Simulation summary

DFT-PBEsol predicts that pre-perovskite O₃PbTi (biaxial ε∥ = +0.75%, (001) plane) has a strain component in the direction normal to (001) of -0.379 %.

DFT-PBEsol predicts that Co₂FeNi (space group P4/mmm) (biaxial ε∥ = +1.2%, (001) plane) has a strain component in the direction normal to (001) of -1.396 %.

DFT (LDA) gives HfO₆Pb₂Ti (space group P4mm) (biaxial ε∥ = +3%, (001) plane) a strain component in the direction normal to (001) of -2.463 %.

PBE+D3(BJ) gives alpha-OSn (biaxial ε∥ = -1.2%, (001) plane) a strain component in the direction normal to (001) of 0.681 %.

DFT-PBE predicts that Hf3ZrO8 (space group P-42m) (+0.8% biaxial strain in the (001) plane) has a strain component in the direction normal to (001) of -0.308 %.

DFT-PBE predicts that Sr2FeO3F (space group P4/nmm) (+0.5% biaxial strain in the (001) plane) has a strain component in the direction normal to (001) of -0.369 %.

DFT-PBE gives Ba4BiSb (space group I4mm) (-0.8% biaxial strain in the (001) plane) a strain component in the direction normal to (001) of 0.373 %.

DFT-PBEsol gives BaHf₂O₆Pb (space group P4/mmm) (biaxial ε∥ = -3%, (001) plane) a strain component in the direction normal to (001) of 1.685 %.

r2SCAN+D3(BJ) gives GaN₅O₁₄ (space group I4̄) (biaxial ε∥ = +4.5%, (001) plane) a strain component in the direction normal to (001) of -3.474 %.

PBE+D3(BJ) predicts that O₂SbTl (space group P4mm) (biaxial ε∥ = -2.25%, (001) plane) has a strain component in the direction normal to (001) of 2.755 %.

DFT-PBE gives FeGe₂LaPt (space group I4̄m2) (biaxial ε∥ = +3%, (001) plane) a strain component in the direction normal to (001) of -2.840 %.

DFT-PBE gives Cu₂GaMnSe₄ (space group I4̄) (biaxial ε∥ = +0.8%, (001) plane) a strain component in the direction normal to (001) of -1.057 %.

DFT-PBEsol predicts that CuIn₅Se₈ (space group P4̄2m) (biaxial ε∥ = -1%, (001) plane) has a strain component in the direction normal to (001) of 1.054 %.

DFT-PBE gives tetragonal Si₂W (space group I4/mmm) (biaxial ε∥ = -1.6%, (001) plane) a strain component in the direction normal to (001) of 0.609 %.

DFT-PBEsol predicts that Mn₃NNi (space group P4̄m2) (biaxial ε∥ = +2.4%, (001) plane) has a strain component in the direction normal to (001) of -1.160 %.

DFT (r2SCAN) predicts that defect chalcopyrite CdGa₂Se₄ (biaxial ε∥ = -2%, (001) plane) has a strain component in the direction normal to (001) of 2.325 %.